First-principles data

[GGA-PBEsol] YTaO4 (P-4m2), at 4.5 GPa: hole mass (harmonic mean over directions) = 1.311 m_e
[r2SCAN+D3(BJ)] Mo2NbS8W (Imm2, #44): longest distance from S to its first shell of neighbours = 2.457 Å